formula & functional & nearest-neighbor Ta distance at the lowest-energy site [angstrom] & zad − z_top(clean) at the lowest-energy site [angstrom] & QTAIM (Bader) charge at the minimum-energy site [e] & absolute Hirshfeld spin moment of the adatom at its most stable site [Bohr magnetons] \\
\hline
a single Pt adatom on Ta(100) & r2SCAN+rVV10 & 2.68 & 1.54 & -1.27 & 0.00 \\